First-principles data

| formula | space group | case | method | remark | result |
|---|---|---|---|---|---|
| Ge₂AsTe₄ | C2/m | - | r2SCAN+rVV10 | - | E_form 0.04 eV atom⁻¹ |
| AuTi₃ | Cmcm | - | r2SCAN meta-GGA | - | width of the energy window where the principal components of Re ε differ in sign 0.00 eV; C* (CIE L*C*h) 3; lightness in CIE L*a*b* colour space 78; a* 2; b* 2; lowest plasma energy ħω_p over all polarisations 1.72 eV |
| (21-31)-oriented Ga₂Ca₃O₆ surface | R-3m | - | r2SCAN+rVV10 | perhaps lowered by a distortion | γ_surf 1.01 J/m^2 |
| Ca2CdZn2S5 | I-4m2 | - | HSE06 hybrid DFT | - | theoretical band gap E_g 3.09 eV |
| SnHgK₂Te₄ | I-42m | - | HSEsol | - | low-frequency dielectric constant 11.9 |
| MnVP | Pnma | - | r2SCAN meta-GGA | - | K_0 180 GPa |
| CdCu₂Nd₂ | Cmmm | - | r2SCAN meta-GGA | - | principal plasma energy ratio ħω_p,mid/ħω_p,max 0.91; integrated solar absorptance A_sol of an optically flat surface 37 %; daylight transmittance at a film thickness of 10 nm 37 %; −ε_1/ε_2 at 633 nm 0.52; power reflection coefficient at 633 nm 60 %; polarised reflectance contrast ΔR at 633 nm 4 points |
| AlCsS₂ | C2/c | - | r2SCAN+rVV10 | - | volume per atom 27.7 Å³/atom |
| Ni₂Pr₃B₂N₃ | I4/mmm | - | r2SCAN meta-GGA | - | volume per atom 13.7 Å³/atom |
| (0001)-oriented ZnNi₂Ba₂ surface | R-3m | - | r2SCAN+rVV10 | - | workfunction 2.63 eV |
| CdCa₂SrO₄ | R-3m | - | r2SCAN meta-GGA | - | volume per atom 14.3 Å³/atom |
| Zr₂CO | C2/c | - | r2SCAN meta-GGA | - | calculated density 6.92 g cm⁻³; energy relative to competing phases 45 meV per atom; cohesive energy 7.41 eV atom⁻¹; Fermi-level density of states 0.30 per eV per atom |
| CdHgPCl | Pmma | - | r2SCAN+rVV10 | - | calculated density 5.74 g cm⁻³; energy relative to competing phases 52 meV per atom; cohesive energy 2.29 eV atom⁻¹ |
| CrVO4-type titanium(III) phosphate | - | - | Boltzmann equation in the hybrid HSE06 | without scattering by spins | highest-to-lowest directional ratio of lattice thermal conductivity κ_l at 300 K obtained by solving the BTE with HSE06 1.40; smallest eigenvalue of κ_lat (HSE06, phonon BTE, T = 300 K) 13.72 W m-1 K-1; HSE06-BTE ⟨κ_l⟩ at 300 K 15.83 W m-1 K-1 |
| chalcopyrite BeGeP₂ | - | - | r2SCAN with the gap of HSE06, with independent particles | - | largest principal refractive index at 1550 nm 3.09 |
| SmPdIn | P-62m | - | r2SCAN meta-GGA | - | volume per atom 22.5 Å³/atom |
| (311)-oriented Co₂FeSc surface | Fm-3m | - | r2SCAN meta-GGA | - | γ_surf 2.09 J/m^2 |
| Mg3HgSe4 | P-43m | - | HSE06 hybrid DFT | - | theoretical minimum vertical gap between the valence and conduction bands 2.33 eV; theoretical fundamental gap including spin–orbit effects 2.20 eV |
| Ta₂ZrC₃ | P-3m1 | - | phonons alone in PBEsol, at 300 K | - | electron mean free path λ (300 K) 6.1 nm |
| Hf₅Si₄ | P4₁2₁2 | - | r2SCAN meta-GGA | - | net spin moment 0.00 Bohr magnetons per atom |
| (332)-oriented AlHf₄P surface | P4/mcc | - | r2SCAN meta-GGA | - | γ_surf 2.09 J/m^2 |
| CsZnI3 | Cmc21 | gap: G0W0 | the Bethe-Salpeter equation (on r2SCAN's bands, from G0W0's gap) | - | theoretical optical gap (first bright exciton, based on the G₀W₀ band gap) 4.55 eV |
| GaLaSe₂ | R-3m | - | HSE06 hybrid DFT | - | net spin moment 0.00 Bohr magnetons per atom |
| Rh₅Sc₂P₂ | P4/mmm | - | r2SCAN+rVV10, for the best-conducting or the mean polarisation | above a zero of ε1 at 0.84 eV that is too damped to count | first plasmon energy E_p (best-conducting or mean polarisation) 18.05 eV |